Crystal	Method	Remark	Reaction energy from total electronic energies [eV]	Reaction free energy ΔG(T = 200 °C, pi = 1 bar for each gas) [eV]	Reaction free energy ΔG(T = 300 °C, pi = 1 bar for each gas) [eV]	Reaction free energy ΔG(T = 400 °C, pi = 1 bar for each gas) [eV]
reaction 8/3 RuAl(s) + RuO4(g) → 4/3 Al2O3(s) + 11/3 Ru(s)	r²SCAN+rVV10//rev-vdW-DF2	this method missed its lab check, putting depositions too far uphill	-15.98	-14.67	-14.41	-14.16